DFT results

amorphous In-Ga mixed oxide with a molar In-to-Ga ratio of 2:1, In atom (with a share of the trapped electrons; neighbours O at 2.12, 2.21, 2.26, 2.31 and 2.48 Å; nearest metal Ga at 2.77 Å; 2.0 Å from the defect) at an O vacancy (charge 0; the missing O was bonded to 2 In and 1 Ga; nearest metals Ga at 1.6 Å, In at 2.0 Å, In at 2.6 Å, In at 3.1 Å and In at 3.4 Å) by r²SCAN (remark: not checked against measurements; a learned potential made the glass; with the core hole its sign may differ) → initial-state indium 1s core-electron binding energy minus its mean value in the film without defects 0.34 eV, initial-state chemical shift of the In 1s XPS binding energy from the same atom's defect-free value 0.24 eV
amorphous In-Ga oxide (In:Ga = 3:1), In atom (with a share of the trapped electrons; neighbours O at 2.07, 2.22, 2.23 and 2.34 Å; H at 1.70 Å; nearest metal Ga at 2.88 Å; 1.7 Å from the defect) at an O vacancy with one H 2.3 Å away (charge -1; as H on metal; the missing O was bonded to 4 In; the metals nearest to the vacant site are Ga at 1.6 Å, In at 2.2 Å, In at 2.3 Å, In at 2.6 Å and In at 3.7 Å) by r²SCAN (remark: not checked against measurements; a learned potential made the glass; it may ionize in a larger cell; metals trap two of the electrons, and in HSE06 such forms are almost never as stable as charge +1; without the cell's charged background, about 0.2 eV higher per unit of positive charge; with the core hole its sign may differ) → initial-state indium 1s core-electron binding energy minus its mean value in the film without defects 0.68 eV, initial-state chemical shift of the In 1s XPS binding energy from the same atom's defect-free value 0.54 eV